Computed values

When the tungsten selenide WSe2 [Pa-3, No. 205] (8 GPa) is calculated with PET-OMAD-S (machine-learned potential) (remark: doubtful: it includes the strain energy of another functional's geometry), the enthalpy relative to the P-6m2 structure is 534.2 meV/atom.